Computed values

r2SCAN+D3(BJ) gives Ba$_{4}$O$_{3}$ [P-43m, no. 215] (biaxially strained by +3.6% in the (111) plane) an elastic strain energy of 12.25 meV/atom and an avg. in-plane stress (+ = tension) of 1.681 GPa.
PET-MAD-S 1.6 (machine-learned potential) gives MgAg2SiSe4 [I-42m] (-1.5% uniaxial strain along [001]) an elastic strain energy of 0.618 meV/atom and a uniaxial tensile stress (negative in compression) of -0.524 GPa.
DFT-PBEsol gives ordered Ge$_{0.6}$Si$_{0.4}$ [R-3m, no. 166] (biaxially strained by +3% in the (0001) plane) an elastic strain energy of 21.34 meV/atom and an avg. in-plane stress (+ = tension) of 4.959 GPa.
GAM predicts that cubic Sr2Si [Fm-3m] (+0.8% biaxial strain in the (001) plane) has an elastic strain energy of 0.520 meV/atom and an avg. in-plane stress (+ = tension) of 0.575 GPa.
DFT-PBEsol predicts that ferroelectric LiNbO$_{3}$ (biaxially strained by +1% in the (0001) plane) has an elastic strain energy of 1.147 meV/atom and an avg. in-plane stress (+ = tension) of 2.122 GPa.
LAK predicts that Si7C [Pmm2] (-1.6% uniaxial strain along [100]) has an elastic strain energy of 2.993 meV/atom and a uniaxial tensile stress (negative in compression) of -3.396 GPa.
WC gives cubic BP (+2% uniaxial deformation along [110]) an elastic strain energy of 5.016 meV/atom and a uniaxial tensile stress (negative in compression) of 7.250 GPa.
DFT-r2SCAN predicts that ordered AcLuTe$_{2.5}$S$_{0.5}$ [Cm, no. 8] (-2.4% equibiaxial strain in (010), other strain components zero) has an elastic strain energy of 15.14 meV/atom and an avg. in-plane stress (+ = tension) of -3.232 GPa.
DFT-r2SCAN predicts that delafossite CuInO2 [R-3m] (+0.5% uniaxial strain along [0001]) has an elastic strain energy of 0.261 meV/atom and a uniaxial tensile stress (negative in compression) of 1.231 GPa.
DFT-PBEsol predicts that CoPd$_{3}$ [P4/mmm, no. 123] (+2% equibiaxial strain in (001), other strain components zero) (remark: doubtful) has an elastic strain energy of 14.04 meV/atom.
r2SCAN+rVV10 predicts that Ba$_{2}$LaNbO$_{6}$ [I4/m, no. 87] (+1.6% uniaxial deformation along [100]) has an elastic strain energy of 1.631 meV/atom and a uniaxial tensile stress (negative in compression) of 2.045 GPa.
DFT-PBEsol gives zinc-blende InP (biaxially strained by +1% in the (110) plane) an elastic strain energy of 2.009 meV/atom and an avg. in-plane stress (+ = tension) of 1.277 GPa.
DFT (LDA) gives Si$_{4}$C$_{3}$Ge [Pmm2, no. 25] (biaxially strained by +2% in the (001) plane) (remark: doubtful) an elastic strain energy of 9.233 meV/atom.
DFT-PBEsol predicts that B1 CaO (biaxially strained by -2% in the (110) plane) has an elastic strain energy of 9.199 meV/atom and an avg. in-plane stress (+ = tension) of -5.282 GPa.
DFT-PBEsol predicts that InAl2NAs2 [P3m1] (-1.5% biaxial strain in the (0001) plane, other dimensions held) has an elastic strain energy of 5.853 meV/atom and an avg. in-plane stress (+ = tension) of -3.144 GPa.
PET-MAD-S 1.6 (machine-learned potential) gives TiRh$_{7}$ [Fm-3m, no. 225] (biaxially strained by +1% in the (001) plane) an elastic strain energy of 2.970 meV/atom and an avg. in-plane stress (+ = tension) of 3.442 GPa.
SevenNet-0 (machine-learned potential) gives orthorhombic LaScO$_{3}$ (biaxially strained by +0.8% in the (001) plane) an elastic strain energy of 1.286 meV/atom and an avg. in-plane stress (+ = tension) of 1.878 GPa.
PET-OMat-S (machine-learned potential) gives ordered BeZn$_{1.5}$Cd$_{0.5}$SeTe$_{2}$ [C2, no. 5] (+2% [100] uniaxial strain, lateral dimensions fixed) an elastic strain energy of 2.253 meV/atom and a uniaxial tensile stress (negative in compression) of 1.378 GPa.
PET-OMat-S (machine-learned potential) predicts that anticotunnite Li$_{2}$S (biaxially strained by -0.5% in the (100) plane) has an elastic strain energy of 0.216 meV/atom and an avg. in-plane stress (+ = tension) of -0.468 GPa.
DFT-r2SCAN predicts that BiNbO$_{4}$ [C2/c, no. 15] (biaxially strained by -2% in the (001) plane) has an elastic strain energy of 5.910 meV/atom and an avg. in-plane stress (+ = tension) of -3.838 GPa.
r2SCAN+D3(BJ) gives cubic CeO$_{2}$ (applied [001]–[110] shear of +1.5%) an elastic strain energy of 0.535 meV/atom and a shear stress component of 0.864 GPa.
PET-OMat-S (machine-learned potential) gives ordered YFe$_{2}$Si$_{1.5}$Ge$_{0.5}$ [Amm2, no. 38] (biaxially strained by -1.2% in the (001) plane) an elastic strain energy of 2.676 meV/atom and an avg. in-plane stress (+ = tension) of -2.304 GPa.
MACE-MPA-0 (machine-learned potential) gives CaCo$_{2}$Si$_{2}$ [I4/mmm, no. 139] (+1% uniaxial deformation along [110]) an elastic strain energy of 0.767 meV/atom and a uniaxial tensile stress (negative in compression) of 1.599 GPa.
SevenNet-0 (machine-learned potential) gives TaTiNb4Si4 [P4/m] (+1% biaxial strain in the (001) plane, other dimensions held) an elastic strain energy of 3.751 meV/atom and an avg. in-plane stress (+ = tension) of 3.600 GPa.
PET-OMat-S (machine-learned potential) gives YRu$_{2}$GeSi [I4mm, no. 107] (biaxially strained by +1% in the (001) plane) an elastic strain energy of 2.518 meV/atom and an avg. in-plane stress (+ = tension) of 2.385 GPa.
SevenNet-0 (machine-learned potential) gives ordered CuIn$_{0.5}$Ga$_{0.5}$SeS [Fmm2, no. 42] (-2.25% uniaxial deformation along [010]) an elastic strain energy of 2.347 meV/atom and a uniaxial tensile stress (negative in compression) of -1.514 GPa.
optPBE-vdW gives InGaZnO4 [R3m] (+1% biaxial strain in the (0001) plane) an elastic strain energy of 1.727 meV/atom and an avg. in-plane stress (+ = tension) of 2.393 GPa.
r2SCAN+D3(BJ) predicts that WMo$_{2}$S$_{4}$Te$_{2}$ [Cm, no. 8] (-1% uniaxial deformation along [010]) has an elastic strain energy of 1.184 meV/atom and a uniaxial tensile stress (negative in compression) of -1.878 GPa.
r2SCAN-L gives ordered Sc$_{0.5}$Al$_{0.5}$N [R-3m, no. 166] (+3% equibiaxial strain in (0001), other strain components zero) an elastic strain energy of 29.77 meV/atom and an avg. in-plane stress (+ = tension) of 15.97 GPa.
GFN1-xTB (tight binding) gives GaAl$_{2}$As$_{3}$ [P3m1, no. 156] (biaxially strained by +0.8% in the (11-20) plane) an elastic strain energy of 1.043 meV/atom and an avg. in-plane stress (+ = tension) of 0.928 GPa.
SevenNet-0 (machine-learned potential) predicts that CdGaAlSSe3 [P1] (+2% biaxial strain in the (001) plane) has an elastic strain energy of 2.338 meV/atom and an avg. in-plane stress (+ = tension) of 0.713 GPa.
SOGGA gives coloradoite (HgTe) (biaxially strained by +2.4% in the (001) plane) an elastic strain energy of 4.351 meV/atom and an avg. in-plane stress (+ = tension) of 0.862 GPa.